Calculated properties

With mBEEF, we obtain for PbBi2Te3Se (space group Pm, #6) (remark: doubtful: it includes the strain energy of another functional's geometry) an energy of mixing from PbBi2Te4 and PbBi2Se4 in the R-3m structure of 7.736 meV/atom.